First-principles data

ordered Cd0.5Hg0.25Zn0.25Se (Cm, no. 8) (under biaxial strain of +2% in the (001) plane) was studied in r²SCAN+D3(BJ), where its calculated smallest valence-to-conduction band gap at the same k-point equals 0.468 eV.